Formula; Space group; Case; Functional; Result; lab value
BeCr2O7; No. 84; -; r²SCAN+U; total magnetic moment per atom 0.00 μB/atom; -
YCoIrGa2; No. 129; -; PBE; mean atomic volume 17.3 Å^3/atom; -
zinc-blende MnAs; -; -; r2SCAN; formation energy from the elements -0.17 eV per atom; MnAs (hexagonal, P63/mmc): formation enthalpy -57 kJ/mol (298 K)
CsFeO2; No. 122; bands: r2scan; r2SCAN; "bandwidth W of the frontier d manifold 3.54 eV; maximum hopping amplitude t_max of the frontier d bands 0.576 eV; variation in orbital energy among the frontier d orbitals 1.23 eV"; -
RbTl2SbF6; No. 1; -; r²SCAN+rVV10; "D_calc 6.21 g/cc; cohesive energy Ec 3.75 eV per atom"; -
Li4UO5; I4/m; -; r²SCAN+U; bulk modulus B 87 GPa; -
SrSiF6; No. 36; -; r2SCAN; "largest e33 over all crystal orientations 0.50 C m⁻²; piezoelectric charge coefficient d33 along the direction of its maximum 8.6 pC/N; maximum longitudinal piezoelectric voltage coefficient 128.4 mV m/N; max. piezoelectric shear coefficient d_shear 9.3 pC/N; hydrostatic piezoelectric charge coefficient 2.4 pC/N; highest piezoelectric coupling k² for thickness-longitudinal vibration 4.5 %"; -
Ca2PdWO6; No. 14; -; r2SCAN; formation energy from the elements -2.41 eV per atom; -